Calculated properties

Task: estimate the r2SCAN + Kubo-Greenwood on PBEsol geometries result for amorphous Co20Al80 (melt-quenched, atoms at rest) (remark: this method missed its lab check on glasses; a learned potential made the glass).
Answer: residual resistivity 137 μΩ cm

Task: estimate the r2SCAN + Kubo-Greenwood on PBEsol geometries result for Si randomly substituted for Hf in dihafnium silicide (I4/mcm) (6.2 defects per 100 lattice sites, i.e. 9% of the Hf sublattice, static lattice, directionally averaged) (remark: not checked against measurements).
Answer: residual resistivity 102 μΩ cm and residual resistivity per defect concentration 16 μΩ cm per % of sites

Task: estimate the LDA + Kubo-Greenwood on PBEsol geometries result for Ru randomly substituted for Si in ruthenium monosilicide (Pm$\bar{3}$m) (2.8 defects per 100 lattice sites, i.e. 6% of the Si sublattice, static lattice, directionally averaged) (remark: not checked against measurements).
Answer: residual resistivity 79.5 μΩ cm and residual resistivity per defect concentration 28 μΩ cm per % of sites

Task: estimate the r2SCAN + Kubo-Greenwood on PBEsol geometries result for chemical (antisite) disorder in NiAl$_3$ (Pnma) (S$_{LRO}$ = 0.75, versus 1 for the ordered crystal and 0 for random site occupancy, static ions, orientational average) (remark: not checked against measurements).
Answer: residual resistivity 63.0 μΩ cm

Task: estimate the PBEsol + Kubo-Greenwood result for Al randomly substituted for Li in LiAl$_3$ (Pm$\bar{3}$m) (5.8 defects per 100 lattice sites, i.e. 23% of the Li sublattice, static lattice, directionally averaged) (remark: not checked against measurements).
Answer: residual resistivity 8.2 μΩ cm and residual resistivity per defect concentration 1.4 μΩ cm per % of sites

Task: estimate the LDA + Kubo-Greenwood on PBEsol geometries result for antisite disorder in Al3Zr (Pm-3m) (long-range order parameter 0.74, where 1 is ordered and 0 random, atoms at rest, averaged over directions) (remark: not checked against measurements).
Answer: residual resistivity 108 μΩ cm

Q: What does PBEsol + Kubo-Greenwood give for randomly placed Pt atoms on Ni sites in NiSi (Pnma) (12.0 per 100 lattice sites, or 24% of the Ni sites, atoms at rest, averaged over directions) (remark: not checked against measurements)?
A: The residual resistivity is 21.9 μΩ cm and the residual resistivity per defect concentration is 1.8 μΩ cm per % of sites.

Task: estimate the LDA + Kubo-Greenwood on PBEsol geometries result for randomly placed interstitial C atoms in CuAl2 (I4/mcm) (6.2 per 100 lattice sites, atoms at rest, averaged over directions) (remark: not checked against measurements).
Answer: residual resistivity 55.4 μΩ cm and residual resistivity per defect concentration 8.9 μΩ cm per % of sites

Q: What does r2SCAN + Kubo-Greenwood on PBEsol geometries give for Si randomly substituted for Ta in ditantalum nitride (P$\bar{3}$m1) (12.1 defects per 100 lattice sites, i.e. 18% of the Ta sublattice, static lattice, directionally averaged) (remark: not checked against measurements; the lattice partly rebuilt itself on relaxing; a cell changed shape, which a film might not allow)?
A: The residual resistivity is 125 μΩ cm and the residual resistivity per defect concentration is 10 μΩ cm per % of sites.

Q: What does r2SCAN + Kubo-Greenwood on PBEsol geometries give for chemical (antisite) disorder in iridium monosilicide (Pnma) (S$_{LRO}$ = 0.76, versus 1 for the ordered crystal and 0 for random site occupancy, static ions, orientational average) (remark: not checked against measurements; the true value may be far higher, owing to localization; part may come from the host's own distortion; the lattice partly rebuilt itself on relaxing; a cell changed shape, which a film might not allow)?
A: The residual resistivity is 354 μΩ cm.

Task: estimate the LDA + Kubo-Greenwood on PBEsol geometries result for chemical (antisite) disorder in zirconium monosilicide (Cmcm) (S$_{LRO}$ = 0.75, versus 1 for the ordered crystal and 0 for random site occupancy, static ions, orientational average) (remark: not checked against measurements; the lattice partly rebuilt itself on relaxing; a cell changed shape, which a film might not allow).
Answer: residual resistivity 178 μΩ cm

Task: estimate the r2SCAN + Kubo-Greenwood on PBEsol geometries result for random vacancies on the Al sublattice of AlIr (Pm$\bar{3}$m) (6.1 defects per 100 lattice sites, i.e. 12% of the Al sublattice, static lattice, directionally averaged) (remark: not checked against measurements; over 15% unsure, as the sampled cells differ; spin-orbit coupling, which is left out, would probably raise it).
Answer: residual resistivity 19.6 μΩ cm and residual resistivity per defect concentration 3.2 μΩ cm per % of sites

Task: estimate the LDA + Kubo-Greenwood on PBEsol geometries result for Pd randomly substituted for Al in Al$_3$Pd$_2$ (P$\bar{3}$m1) (6.0 defects per 100 lattice sites, i.e. 10% of the Al sublattice, static lattice, directionally averaged) (remark: not checked against measurements).
Answer: residual resistivity 42.5 μΩ cm and residual resistivity per defect concentration 7.1 μΩ cm per % of sites

Task: estimate the PBEsol + Kubo-Greenwood result for randomly placed Al vacancies in Al3Sc (Pm-3m) (5.8 per 100 lattice sites, or 8% of the Al sites, atoms at rest, averaged over directions) (remark: not checked against measurements).
Answer: residual resistivity 68.7 μΩ cm and residual resistivity per defect concentration 12 μΩ cm per % of sites

Task: estimate the LDA + Kubo-Greenwood on PBEsol geometries result for random vacancies on the Si sublattice of vanadium disilicide (P6$_2$22) (3.2 defects per 100 lattice sites, i.e. 5% of the Si sublattice, static lattice, directionally averaged) (remark: not checked against measurements; the host has few or slow carriers, so it may be off severalfold).
Answer: residual resistivity 127 μΩ cm and residual resistivity per defect concentration 40 μΩ cm per % of sites

Q: What does LDA + Kubo-Greenwood on PBEsol geometries give for random vacancies on the Si sublattice of trimolybdenum silicide (Pm$\bar{3}$n) (6.2 defects per 100 lattice sites, i.e. 25% of the Si sublattice, static lattice, directionally averaged) (remark: not checked against measurements; the extrapolation to zero broadening is over 20% unsure)?
A: The residual resistivity is 44.7 μΩ cm and the residual resistivity per defect concentration is 7.2 μΩ cm per % of sites.

Task: estimate the PBEsol + Kubo-Greenwood result for Pd$_2$Si as a non-crystalline solid (generated by the melt-quench method, ionic motion neglected) (remark: the same calculation in r2SCAN missed its lab check on glasses; a learned potential made the glass).
Answer: residual resistivity 157 μΩ cm

Task: estimate the LDA + Kubo-Greenwood on PBEsol geometries result for Al randomly substituted for Zr in zirconium nitride (Fm$\bar{3}$m) (12.0 defects per 100 lattice sites, i.e. 24% of the Zr sublattice, static lattice, directionally averaged) (remark: not checked against measurements).
Answer: residual resistivity 72.5 μΩ cm and residual resistivity per defect concentration 6.0 μΩ cm per % of sites

Q: What does LDA + Kubo-Greenwood on PBEsol geometries give for Si randomly substituted for Rh in rhodium silicide (Pnma) (12.0 defects per 100 lattice sites, i.e. 24% of the Rh sublattice, static lattice, directionally averaged) (remark: not checked against measurements; the host has few or slow carriers, so it may be off severalfold; a cell changed shape, which a film might not allow)?
A: The residual resistivity is 268 μΩ cm and the residual resistivity per defect concentration is 22 μΩ cm per % of sites.

Q: What does LDA + Kubo-Greenwood on PBEsol geometries give for H randomly substituted for N in titanium nitride (Fm$\bar{3}$m) (12.0 defects per 100 lattice sites, i.e. 24% of the N sublattice, static lattice, directionally averaged) (remark: not checked against measurements)?
A: The residual resistivity is 142 μΩ cm and the residual resistivity per defect concentration is 12 μΩ cm per % of sites.

Q: What does LDA + Kubo-Greenwood on PBEsol geometries give for amorphous Cu50Si50 (melt-quenched, atoms at rest) (remark: the same calculation in r2SCAN missed its lab check on glasses; a learned potential made the glass)?
A: The residual resistivity is 126 μΩ cm.

Task: estimate the LDA + Kubo-Greenwood on PBEsol geometries result for hydrogen atoms inserted at random interstitial positions in tungsten disilicide (I4/mmm) (c = 5.8/100 per lattice site, no phonons, direction-averaged) (remark: not checked against measurements; the extrapolation to zero broadening is over 20% unsure; the host has few or slow carriers, so it may be off severalfold; functionals differ widely on it).
Answer: residual resistivity 10.2 μΩ cm and residual resistivity per defect concentration 1.8 μΩ cm per % of sites

Q: What does r2SCAN + Kubo-Greenwood on PBEsol geometries give for O randomly substituted for C in tungsten carbide (P$\bar{6}$m2) (5.9 defects per 100 lattice sites, i.e. 12% of the C sublattice, static lattice, directionally averaged) (remark: not checked against measurements; over 15% unsure, as the sampled cells differ)?
A: The residual resistivity is 14.8 μΩ cm and the residual resistivity per defect concentration is 2.5 μΩ cm per % of sites.

Task: estimate the r2SCAN + Kubo-Greenwood on PBEsol geometries result for Cl randomly substituted for N in tantalum nitride (Fm$\bar{3}$m) (2.9 defects per 100 lattice sites, i.e. 6% of the N sublattice, static lattice, directionally averaged) (remark: not checked against measurements; may be somewhat high, as the method gives the perfect crystal a resistivity too; the perfect host distorts too; part may come from the host's own distortion).
Answer: residual resistivity 76.1 μΩ cm and residual resistivity per defect concentration 26 μΩ cm per % of sites